Computed values

Task: estimate the r2SCAN+rVV10 result for a-Te-Ge (46 at.% Ge, balance Te) (remark: a learned potential made the glass).
Answer: material density 5.594 g/cm3, elastic modulus 28.9 GPa, mean coordination 2.96 and formation energy E_f 0.0601 eV/atom

Task: estimate the r2SCAN+rVV10 result for amorphous Zn58Sn26In16 oxide (remark: a learned potential made the glass).
Answer: material density 6.123 g/cm3, elastic modulus 105 GPa, mean cation coordination number 4.87, average nearest-neighbor bond length 2.047 Å and formation energy E_f -1.66 eV/atom